DFT results

formula & space group & theory & result \\
\hline
Gd3Mg2Sb3O14 & R-3m & r²SCAN shifted to the HSE06 gap & index of refraction at 589 nm for light polarized perpendicular to the c-axis 1.94; refractive index along the c axis at 589 nm 1.95 \\
C13H11FO4 & P-1 & r²SCAN+rVV10 shifted to the HSE06 gap & refractive index n for 589 nm light polarised at 50° to the c axis 1.55; refractive index n for 589 nm light polarised at 43° to the c axis 1.80; refractive index n at 34° from [010] (λ = 589 nm) 2.09 \\
K4U3O8(AsO4)2 & P21/c & r²SCAN shifted to the HSE06 gap+SOC & index of refraction for b-polarized light (589 nm) 1.81; refractive index at 589 nm normal to the ab plane 1.83; real part of the refractive index for E ∥ a at 589 nm 1.85 \\
erbium iron iodide (Er7FeI12) & R-3 & r²SCAN+rVV10 shifted to the HSE06 gap & index of refraction at 589 nm for light polarized perpendicular to the c-axis 2.83; refractive index along the c axis at 589 nm 2.77 \\
cesium magnesium beryllium selenide (Cs2MgBe2Se4) & C2/m & r²SCAN+rVV10 shifted to the HSE06 gap & refractive index n for 589 nm light polarised almost normal to the a–b plane 2.27; index of refraction for b-polarized light (589 nm) 2.29; index of refraction at 589 nm along a principal axis tilted 7° from a 2.30 \\
MgNiPdO4 & Imma & r²SCAN+U shifted to the HSE06 gap & real part of the refractive index for E ∥ a at 589 nm 2.42; index of refraction for b-polarized light (589 nm) 2.58; refractive index along the c axis at 589 nm 2.64 \\
sodium oxide (NaO3) & Imm2 & r²SCAN shifted to the HSE06 gap & real part of the refractive index for E ∥ a at 589 nm 1.47; index of refraction for b-polarized light (589 nm) 1.98; refractive index along the c axis at 589 nm 1.44 \\
Na2CeSbSe4 & P2/m & r²SCAN+rVV10 shifted to the HSE06 gap & refractive index n for 589 nm light polarised almost normal to the a–b plane 2.60; index of refraction at 589 nm along a principal axis tilted 3° from a 2.87; index of refraction for b-polarized light (589 nm) 2.94 \\
AlNSBr3 & P21/c & r²SCAN+rVV10 shifted to the HSE06 gap & index of refraction for b-polarized light (589 nm) 1.90; index of refraction at 589 nm along a principal axis tilted 31° from a 2.06; refractive index n for 589 nm light polarised at 57° to the c axis 2.24 \\
TiP4O12 & C2/c & r²SCAN shifted to the HSE06 gap & real part of the refractive index for E ∥ a at 589 nm 1.69; index of refraction for b-polarized light (589 nm) 1.74; refractive index along the c axis at 589 nm 1.82 \\
Rb2PbCl2F4 & I4/mmm & r²SCAN+rVV10 shifted to the HSE06 gap & index of refraction at 589 nm for light polarized perpendicular to the c-axis 1.51; refractive index along the c axis at 589 nm 1.64 \\
strontium tin sulfide (Sr3Sn2S7) & Pbam & r²SCAN shifted to the HSE06 gap & real part of the refractive index for E ∥ a at 589 nm 2.75; index of refraction for b-polarized light (589 nm) 2.66; refractive index along the c axis at 589 nm 2.56 \\
chromium vanadium oxide (CrVO3) & P1 & r²SCAN+U shifted to the HSE06 gap & refractive index n at 33° from [010] (λ = 589 nm) 2.43; refractive index n for 589 nm light polarised at 46° to the c axis 2.50; index of refraction at 589 nm along a principal axis tilted 22° from a 2.53 \\
YSnF7 & P21 & r²SCAN shifted to the HSE06 gap & index of refraction at 589 nm along a principal axis tilted 17° from a 1.45; index of refraction for b-polarized light (589 nm) 1.45; refractive index n for 589 nm light polarised at 29° to the c axis 1.46 \\
rubidium thallium indium fluoride (RbTl2In3F12) & R-3m & r²SCAN shifted to the HSE06 gap & index of refraction at 589 nm for light polarized perpendicular to the c-axis 1.57; refractive index along the c axis at 589 nm 1.61 \\
ZnMnSiO5 & P-1 & r²SCAN+U shifted to the HSE06 gap & index of refraction at 589 nm along a principal axis tilted 33° from a 2.17; refractive index n at 44° from [010] (λ = 589 nm) 2.21; refractive index n for 589 nm light polarised almost normal to the a–b plane 2.31 \\